{"formula": "CdI2-type SiS2", "case": "+3.6% shear, axes [11-20] and [0001]", "xc": "LDA", "ΔE vs. the undeformed cell [meV/atom]": 0.862, "shear stress component [GPa]": 0.430}
{"formula": "intermetallic Cr2Ir", "sg": "#227", "xc": "LDA", "minimum optical phonon frequency ω_min at the Γ point (imaginary modes negative) [cm^-1]": 139.8}
{"formula": "Cr3Si-type Ti3Pt", "case": "under 1.5 GPa pressure", "xc": "r2SCAN", "minimum optical phonon frequency ω_min at the Γ point (imaginary modes negative) [cm^-1]": 118.1}
{"formula": "hafnium titanium zirconium nitride HfTi3Zr4N2", "sg": "#69", "xc": "r²SCAN+SOC", "electronic density of states near the Fermi level (within about 0.2 eV) [states/eV per atom]": 0.867}
{"formula": "intermetallic PtPd5", "sg": "#187", "case": "in the PtAg5 lattice", "xc": "PBEsol", "electrical resistivity at 300 K [uOhm cm]": 33.3}
{"formula": "Al3PBi2", "sg": "P3m1", "xc": "r²SCAN+D3(BJ)-ATM", "electronic density of states near the Fermi level (within about 0.2 eV) [states/eV per atom]": 0.024}
{"formula": "Fe2Al3Ga", "sg": "C2", "case": "-0.5% biaxial strain in the (001) plane", "xc": "r2SCAN", "ΔE vs. the undeformed cell [meV/atom]": 0.679, "average in-plane stress (tensile positive) [GPa]": -1.759}
{"formula": "Ruddlesden-Popper Ba2SnO4", "sg": "#139", "case": "+2% uniaxial deformation along [110]", "xc": "MACE-MPA-0 (machine-learned potential)", "ΔE vs. the undeformed cell [meV/atom]": 2.695, "uniaxial stress (tension positive) [GPa]": 2.492}